1. CaGe4O9 (C2): HSE06 calculated band gap 5.10 eV